Al6NiCuTi4 (P-3m1) | MS1 (remark: doubtful: it includes the strain energy of another functional's geometry) | mixing enthalpy with respect to P63/mmc Ti2NiAl3 and P63/mmc Ti2CuAl3: -1.257 meV per atom